Computed values

[DFT-HSE06] Cs2NiVSe4 (C2/c, No. 15): theoretical smallest valence-to-conduction band separation at the same k-point = 1.97 eV
[DFT-HSE06] Sr2La2Cr3MoO12 (C2/m): theoretical smallest valence-to-conduction band separation at the same k-point = 1.51 eV
[DFT-r2SCAN] Pr2MoTe4O14 (P-1, No. 2): electron eff. mass (7° off the (100) normal) = 1.2 mₑ, m_e* at 18° from [01−1] = 2.0 mₑ, m_e* at 18° from [011] = 6.2 mₑ
[r²SCAN+rVV10 shifted to the HSE06 gap] NaYAt4 (P2/m, No. 10): direct-transition absorption onset at α = 1 × 10⁴ cm⁻¹ = 2.81 eV, theoretical absorption edge offset above E_g = 0.06 eV, direct-transition absorption onset at α = 10 × 10⁴ cm⁻¹ = 3.90 eV, linear absorption coefficient (direct transitions, 589 nm) = 0.00 per μm, ideal solar conversion efficiency of a 0.5 micron thick PV cell without phonon-assisted absorption = 5.1 %